| Formula | Space group | Case | Functional | Remark | Result |
|---|---|---|---|---|---|
| body-centered cubic V | - | uniaxial ε_[111] = +2.25%, ε⊥ = 0 | r2SCAN | - | density of states within about 0.2 eV of the Fermi energy 1.742 states/eV per atom; average Fermi velocity 3.979 10⁵ m/s; E(ε) − E(0) 4.598 meV per atom; uniaxial stress (+ tensile, − compressive) 4.940 GPa |
| NiCoRuV | Pmmm | - | LDA | - | density of states within about 0.2 eV of the Fermi energy 1.072 states/eV per atom; average Fermi velocity 2.555 10⁵ m/s; spin polarisation of the electronic states near the Fermi level 4.59 %; highest spin magnetic moment among all atomic sites 0.340 μB |
| PtLa2 | R-3m | - | PBEsol | - | density of states within about 0.2 eV of the Fermi energy 1.174 states/eV per atom; average Fermi velocity 3.558 10⁵ m/s |
| Zn4GeSTe4 | I4mm | - | r2SCAN | - | density of states within about 0.2 eV of the Fermi energy 0.280 states/eV per atom |
| Sn2CoFe4 | R-3m | - | BEEF-vdW | - | density of states within about 0.2 eV of the Fermi energy 0.637 states/eV per atom; spin polarisation of the electronic states near the Fermi level -17.60 %; highest spin magnetic moment among all atomic sites 2.498 μB |
| Al3Ag3Co2 | P4/mmm | under 5 GPa pressure | PBEsol+SOC | - | density of states within about 0.2 eV of the Fermi energy 0.467 states/eV per atom; highest spin magnetic moment among all atomic sites 0.448 μB; largest absolute orbital contribution to an atom's magnetic moment 0.023 μB |
| B2 GaCo | Pm-3m | under biaxial strain of +1.5% in the (111) plane | OFR2 | - | density of states within about 0.2 eV of the Fermi energy 0.696 states/eV per atom; average Fermi velocity 2.537 10⁵ m/s; E(ε) − E(0) 5.031 meV per atom; average of the two in-plane principal stresses (tension taken as positive) 5.769 GPa |
| Sn2Cu2Ca | P4/nmm | - | PBEsol | - | density of states within about 0.2 eV of the Fermi energy 0.401 states/eV per atom; relative energy vs. the C2/m polymorph 33.40 meV per atom |
| BiTaS4 | C2/m | - | LAK | - | density of states within about 0.2 eV of the Fermi energy 0.072 states/eV per atom |
| PbNi5Si | P4/mmm | - | r2SCAN | - | density of states within about 0.2 eV of the Fermi energy 0.237 states/eV per atom |
| Al3Cu4 | Immm | - | HSE06 | doubtful: it relaxed to a cell whose proportions differ from the given one's by over 8% | density of states within about 0.2 eV of the Fermi energy 0.129 states/eV per atom |
| Pd4Ag2Au | Immm | - | PBEsol | - | density of states within about 0.2 eV of the Fermi energy 0.902 states/eV per atom |
| CuPt4Ni3 | P4/mmm | under 10 GPa pressure | HSE06 | - | density of states within about 0.2 eV of the Fermi energy 0.338 states/eV per atom; spin polarisation of the electronic states near the Fermi level -31.24 %; highest spin magnetic moment among all atomic sites 1.282 μB |
| Ba2OsP2 | I4/mmm | at 3 GPa | PBEsol | doubtful: the average over energy may be far from the value at the Fermi level itself, and can even change the other way | density of states within about 0.2 eV of the Fermi energy 0.468 states/eV per atom; spin polarisation of the electronic states near the Fermi level -30.69 % |
| ZrSn2Se5Te | P3m1 | same cell size and shape as Sn2TiSe5Te | LDA+SOC | - | density of states within about 0.2 eV of the Fermi energy 0.182 states/eV per atom |
| Al2LiB6 | P6/mmm | - | SCAN | - | density of states within about 0.2 eV of the Fermi energy 0.144 states/eV per atom |
| InFeRuNb | F-43m | - | vdW-DF3-opt2 | - | density of states within about 0.2 eV of the Fermi energy 0.265 states/eV per atom; average Fermi velocity 1.973 10⁵ m/s; isotropic shear modulus μ (Hill approximation) 91.62 GPa; Hill Young's modulus EH 240.5 GPa; elastic stiffness constant C11 327.4 GPa; elastic stiffness constant C12 157.0 GPa |
| ordered InP0.5Sb0.5 | P-4m2 | under 4.5 GPa pressure | HSE06 | - | density of states within about 0.2 eV of the Fermi energy 0.328 states/eV per atom; average Fermi velocity 11.51 10⁵ m/s |
| RhZr2 | I4/mmm | - | optB86b-vdW | - | density of states within about 0.2 eV of the Fermi energy 0.804 states/eV per atom; average Fermi velocity 3.414 10⁵ m/s |
| CuMgBa | P4/nmm | under biaxial strain of +2% in the (001) plane, other dimensions fixed | OFR2 | - | density of states within about 0.2 eV of the Fermi energy 0.832 states/eV per atom |
| A15 Cr3Si | - | under biaxial strain of +3% in the (001) plane | PBEsol | - | density of states within about 0.2 eV of the Fermi energy 0.729 states/eV per atom; E(ε) − E(0) 31.97 meV per atom; average of the two in-plane principal stresses (tension taken as positive) 15.09 GPa |
| Ru3HfC | Pm-3m | under biaxial strain of +1.6% in the (110) plane | r2SCAN | - | density of states within about 0.2 eV of the Fermi energy 0.281 states/eV per atom; E(ε) − E(0) 11.60 meV per atom; average of the two in-plane principal stresses (tension taken as positive) 8.540 GPa |
| TaRb2Br2I4 | I4/mmm | - | HSE06 | doubtful: a missing or small moment may come from starting with too little spin, or none | density of states within about 0.2 eV of the Fermi energy 0.424 states/eV per atom |
| CoRuGe2Si2 | R-3m | - | WC | - | density of states within about 0.2 eV of the Fermi energy 0.341 states/eV per atom |